First-principles data

PET-OMat-S (machine-learned potential) gives cubic IrMgIn3 [Pm-3m] (remark: without LO-TO splitting) a maximum zone-center phonon frequency (no LO-TO splitting) of 229 1/cm.